- trigonal In₂ScN₃ (P3̄m1, no. 164), (101̄0)-oriented surface, 8.5-Å-thick slab: r²SCAN work function 5.13 eV
- orthorhombic Zr₆NO₂ (Pnnm, no. 58), (001)-oriented surface, 19.4-Å-thick slab: DFT-LDA work function 2.53 eV